{"formula": "AsI3", "case": "Cd_As in a sheet, 1 in 8", "xc": "SevenNet-0 (machine-learned potential)", "substitution energy [eV]": -1.24}